{"formula": "GeNiPdSi", "sg": "Pmn2₁, no. 31", "case": "-3% (001) biaxial strain", "xc": "rev-vdW-DF2", "density of states within about 0.2 eV of the Fermi level [states/eV per atom]": 0.306}
{"formula": "Fe₂NiPt", "sg": "P4/mmm, no. 123", "xc": "RPBE", "density of states within about 0.2 eV of the Fermi level [states/eV per atom]": 0.664, "mean Fermi velocity [10⁵ m/s]": 4.268, "spin polarisation near the Fermi level [%]": -51.63, "largest spin moment on one atom [μB]": 2.874}
{"formula": "Al₄Mo₂PtRh", "sg": "R3̄m, no. 166", "case": "under an applied pressure of 12 GPa", "xc": "DFT-LDA", "density of states within about 0.2 eV of the Fermi level [states/eV per atom]": 1.209, "largest spin moment on one atom [μB]": 0.000}
{"formula": "Bi₂InTl", "sg": "P4/mmm, no. 123", "xc": "DFT (PBEsol)", "density of states within about 0.2 eV of the Fermi level [states/eV per atom]": 0.512, "mean Fermi velocity [10⁵ m/s]": 8.974}
{"formula": "HfSeTe", "sg": "P3m1, no. 156", "case": "uniaxial ε_[112̄0] = +3%, ε_⊥ = 0", "xc": "optB88-vdW", "density of states within about 0.2 eV of the Fermi level [states/eV per atom]": 0.169}
{"formula": "ordered Zr₀.₇₅Ti₀.₂₅N", "sg": "P4/mmm, no. 123", "case": "+1.5% (001) biaxial strain", "xc": "LAK", "density of states within about 0.2 eV of the Fermi level [states/eV per atom]": 0.376}
{"formula": "CHfNTi", "sg": "P3m1, no. 156", "xc": "PW91", "density of states within about 0.2 eV of the Fermi level [states/eV per atom]": 0.396, "mean Fermi velocity [10⁵ m/s]": 4.045}
{"formula": "Cr2OTeI2", "sg": "Pmm2", "xc": "DFT (PBEsol)", "density of states within about 0.2 eV of the Fermi level [states/eV per atom]": 0.542, "spin polarisation near the Fermi level [%]": 88.66, "largest spin moment on one atom [μB]": 3.780}
{"formula": "CuS", "sg": "Fm-3m", "case": "on the lattice of CuSe", "xc": "rSCAN", "density of states within about 0.2 eV of the Fermi level [states/eV per atom]": 0.636, "mean Fermi velocity [10⁵ m/s]": 6.585}
{"formula": "Al₃Cu", "sg": "Pm3̄m, no. 221", "xc": "DFT (PBE)", "remark": "doubtful", "density of states within about 0.2 eV of the Fermi level [states/eV per atom]": 0.357, "mean Fermi velocity [10⁵ m/s]": 12.26}
{"formula": "KLaTiBiO6", "sg": "F-43m", "xc": "DFT (PBE)", "density of states within about 0.2 eV of the Fermi level [states/eV per atom]": 0.195}
{"formula": "Ag₄Li₂O₃", "sg": "P3̄m1, no. 164", "case": "under an applied pressure of 6 GPa", "xc": "rSCAN", "density of states within about 0.2 eV of the Fermi level [states/eV per atom]": 0.433}
{"formula": "AuSe", "sg": "P63/mmc", "xc": "PBE+D3(BJ)", "density of states within about 0.2 eV of the Fermi level [states/eV per atom]": 0.652, "energy relative to the C2/m (form 1) structure [meV/atom]": 188.7}
{"formula": "LiYZn4Ge4", "sg": "P4mm", "xc": "DFT (PBEsol)", "density of states within about 0.2 eV of the Fermi level [states/eV per atom]": 0.206}
{"formula": "HfSi₄V₃", "sg": "Pmm2, no. 25", "case": "+2% (100) biaxial strain", "xc": "WC", "density of states within about 0.2 eV of the Fermi level [states/eV per atom]": 0.648}
{"formula": "cubic perovskite BaMoO₃", "sg": "Pm3̄m, no. 221", "case": "+3% biaxial (110) strain at constant perpendicular cell length", "xc": "PBE+SOC", "density of states within about 0.2 eV of the Fermi level [states/eV per atom]": 0.415}